Calculated properties

r²SCAN+rVV10 predicts that a Pca2_1 Hf0.5Zr0.5O2 (001) slab in vacuum (6 cation layers) (c-axis polarization, alternating hafnium and zirconium planes, uptake of 3 H2O per face, negative face gaining 1 H⁺ from the positive face, both per 26 Å² cell) (remark: not checked against measurements) has a mean Bader charge of H2O bound to no cations (at the polarization's negative face) of -0.02 e, a mean bond distance of H2O with 1 neighboring cation at the surface with negative polarization charge of 2.24 Å and a ⟨q_Bader⟩ for H2O coordinated by 1 cation on the negative polar face of -0.02 e.